DFT results

PBE gives NiBi2 in C2/m (-1.6% isotropic strain within the (001) plane) a mean density of states in a window of roughly ±0.2 eV centred on E_F of 0.474 states/eV per atom, a strain energy per atom of 3.316 meV atom⁻¹ and an average in-plane stress (tensile positive) of -1.334 GPa.

PBEsol predicts that NbSi in Cmmm has a mean density of states in a window of roughly ±0.2 eV centred on E_F of 0.519 states/eV per atom.

RPBE gives InNaO in P4/mmm a mean density of states in a window of roughly ±0.2 eV centred on E_F of 0.227 states/eV per atom and an average band velocity magnitude at E_F of 5.642 10⁵ m/s.

AM05 gives Zr2TiPdSi4 in Pm (+3% strain applied along the [001] axis) a mean density of states in a window of roughly ±0.2 eV centred on E_F of 0.421 states/eV per atom.